Computed values

We ran DD-r2SCAN on Si substituting for P in 3C-GaP (net spin 1 μB at charge 0 and 0 μB at charge -1) and found that its mass-weighted lattice relaxation ΔQ between the 0 and -1 charge states is 1.05 amu^½ Å and its largest single-atom relaxation between charge states 0 and -1 is 0.05 Å. When AlN:Ca,Si (16.7 and 16.7 cat%, respectively), layered hexagonal structure with the layers fixed flat (clamped to the wurtzite phase's (0001) plane at 0% biaxial strain, one quasi-random Al32Ca8Si8N48 cell) is calculated with r2SCAN+rVV10, the Al effective coordination number is 3.5, the average bond length of Al is 1.839 Å, the Ca effective coordination number is 4.4, the average bond length of Ca is 2.188 Å, the Si effective coordination number is 3.5 and the average bond length of Si is 1.720 Å. When Si_Ga near the Si3N4/GaN heterointerface on the polar faces (1.5 Å into the GaN from interface 2, the N face, (000-1), of GaN against Si3N4, at a site bonded to 4 N) is calculated with HSE06 hybrid DFT (remark: one site in one model), the net magnetic moment (spin only) in charge state -1 is 0.00 μ_B, the Si–N bond length, the shortest bond of the Si atom, in charge state -1 is 1.717 Å and the Q(Si) from IAO analysis, charge state -1 is 1.12 e. When Pt_3 on hydroxylated m-HfO2(-111) (2.3 terminal and 2.3 bridging OH groups per nm²) is calculated with r2SCAN+rVV10 (remark: this method missed its lab check; reactions weren't searched for, so a lower one may exist), the energy difference E(surface bonds broken) − E(lowest intact form) is 0.05 eV.